First-principles data

Ba6S5 (C2/m) was studied in r2SCAN, where its average of the 5 shortest interatomic distances from the Ba site equals 3.208 Å.